Simulation summary

- Mo(110) on MgO(110) (rock salt structure): r2SCAN+rVV10 with HSE06 band edges electron barrier 2.60 eV
- Pm$\bar{3}$m Ni$_{3}$Si(100) contact to Fm$\bar{3}$m MgO(100), lattice match 2: r2SCAN+rVV10 with HSE06 band edges (remark: this method failed a lab check: a barrier's change between two metals on one substrate) electron barrier 3.20 eV, hole barrier 3.50 eV
- Cmc2$_{1}$ SrBi$_{2}$Ta$_{2}$O$_{9}$(100) with a Pm$\bar{3}$m SrTiO$_{3}$(100) overlayer: r2SCAN+rVV10 with HSE06 band edges valence offset (film less substrate) 0.120 eV, conduction offset (film less substrate) -0.280 eV
- P-3m1 Sb2Te(0001) on Pm-3m Sr3BiN(110): r2SCAN+rVV10 with HSE06 band edges (remark: this method failed a lab check: a barrier's change between two metals on one substrate) electron barrier 0.887 eV
- Fm$\bar{3}$m Al(111)/Immm Nb$_{3}$B$_{4}$(001) junction, lattice match 2: r2SCAN+rVV10 work of separation 3.60 J/m², shortest distance across 2.44 Å, contact potential 0.0446 eV
- monolayer ZrSe$_{3}$ in contact with W(111): r2SCAN+rVV10 (remark: the sheet didn't stay whole) unrelaxed work of separation 3.95 J/m², spacing 1.94 Å, work function of the contact 4.25 eV, change of vacuum level on adding the sheet 0.719 eV
- Fm-3m Ag(111) on I41/a SrMoO4(112): r2SCAN+rVV10 with HSE06 band edges (remark: this method failed a lab check: a barrier's change between two metals on one substrate) electron barrier 0.978 eV, hole barrier 4.20 eV
- P$\bar{3}$1m BaSb$_{2}$O$_{6}$(11$\bar{2}$0)/P$\bar{4}$m2 AlInAs$_{2}$(001) [zincblende (100)] junction: r2SCAN+rVV10 work of separation 0.771 J/m², shortest distance across 2.13 Å, interface dipole 0.0840 eV
- I4/mmm Ca$_{4}$Bi$_{2}$O(001) with a Fm$\bar{3}$m CsF(100) overlayer: r2SCAN+rVV10 with HSE06 band edges valence offset (film less substrate) -6.90 eV, conduction offset (film less substrate) -0.475 eV
- R$\bar{3}$m PdCoO$_{2}$(01$\bar{1}$2) contact to P$\bar{4}$m2 InGaAs$_{2}$(100) [zincblende (110)]: r2SCAN+rVV10 with HSE06 band edges (remark: this method failed a lab check: a barrier's change between two metals on one substrate) electron barrier 0.313 eV, hole barrier 0.246 eV
- Pnma YF3(010) on P42/nmc ZrO2(100): r2SCAN+rVV10 with HSE06 band edges valence offset (film less substrate) -2.22 eV, conduction offset (film less substrate) 2.41 eV
- P$\bar{6}$2m Pd$_{2}$Si(10$\bar{1}$0)/P$\bar{4}$2$_{1}$m BaSe$_{3}$(100) junction: r2SCAN+rVV10 (remark: this method failed a lab check: work of separation) work of separation 1.41 J/m²